Simulation summary

Task: estimate the Boltzmann transport at a constant relaxation time (r2SCAN's bands fitted to HSE06's, with spin-orbit coupling) result for ordered Cd0.8Zn0.2S (R3m, rhombohedral).
Answer: ratio of the best axis's peak power factor with electrons at 600 K to the worst axis's at that doping 1.1, ratio of the best axis's peak power factor with holes at 600 K to the worst axis's at that doping 1.8 and complexity factor with 10²¹ holes per cm³ at 600 K 1.9